First-principles data

[optB88-vdW//rev-vdW-DF2] the reaction MoCp2Cl2* + Si(CH3)3* → MoCp2Cl* + SiCl(CH3)3* on Mo(110) (remark: this method puts whole depositions too far uphill): ΔE of reaction with adsorbates at infinite separation = -1.65 eV
[rev-vdW-DF2] SiBrCH3(ads) → SiCH3(ads) + Br(ads) on TiSi(210) (Si termination, b < c < a setting) (remark: not checked against measurements): ΔE of reaction with adsorbates at infinite separation = 0.14 eV
[r2SCAN+rVV10] non-crystalline InGaZnO4 with 6.9 surface OH per nm², reaction O-H* + TiCl4 → O-TiCl3* + HCl (first ligand exchange), 1.16 nm² supercell (remark: not checked against measurements; one patch of a glass that a learned potential made): E_rxn at the most stable site found (separated products vs. separated reactants) = -1.23 eV
[HSE06-D3(BJ)//r2SCAN+rVV10] a-HfO2 surface (6.7 OH·nm⁻²) in the final state of MoF6 → MoF5* + F* (whose relaxed geometry includes transfer of one O from the surface to Mo), reaction MoOF5* + H2 → MoHOF4* + HF, surface cell area 1.19 nm² (remark: not checked against measurements; one patch of a glass that a learned potential made; the precursor's own reaction is doubtful): E(adsorbed products) − E(separated reactants) = 0.73 eV, reaction energy including product desorption, relative to the separated reactants = 1.25 eV, net reaction energy with reactants and products at infinite separation and the surface annealed = 1.03 eV, product desorption energy = 0.52 eV
[r2SCAN+rVV10//rev-vdW-DF2] Ti(NH3)I* → Ti(NH2)(HI)* on N/Ti-terminated TiN(100) (remark: this method puts whole depositions too far uphill): ΔE of reaction with adsorbates at infinite separation = 1.44 eV
[rev-vdW-DF2] reaction Ru(Me-amd)(CO)* → Ru(Me-amd)* + CO* on Al-terminated RuAl(100), Me-amd: N,N'-dimethylacetamidinate (remark: this method puts whole depositions too far uphill): ΔE of reaction with adsorbates at infinite separation = 2.31 eV
[r2SCAN+rVV10//rev-vdW-DF2] surface reaction CH2C(CH)O* + O* ⟶ CHC(CH)O* + OH* on the Ru(10-15) slab (remark: not checked against measurements): ΔE of reaction with adsorbates at infinite separation = 0.43 eV
[rev-vdW-DF2] reaction Ir(cyclo[CCH2CH2CHCHCH2CH2CH])(MeCp)* → Ir(MeCp)* + cyclo[CCH2CH2CHCHCH2CH2CH]* on Ir(111) precovered with 5.0 O per nm², supercell area of 1.61 nm² (remark: this method puts whole depositions too far uphill): ΔE of reaction with adsorbates at infinite separation = -0.26 eV